{"formula": "unterminated amorphous Al2O3", "case": "one impact of a neutral 35 eV Ar atom, 0° incidence, aimed 0.1 Å from the midpoint of the widest opening between the uppermost atoms, line of flight 0.60 Å from an O atom lying 1.6 Å beneath the top and 1.78 Å from an Al atom lying 1.7 Å beneath the top, T_slab = 0 K", "xc": "r²SCAN molecular dynamics", "remark": "not checked against measurements; one trajectory, not a mean; a learned potential made the glass", "number of the slab's bonds left broken (between the atoms that remain, after relaxing)": 6, "number of new bonds in the slab (between the atoms that remain, after relaxing)": 12}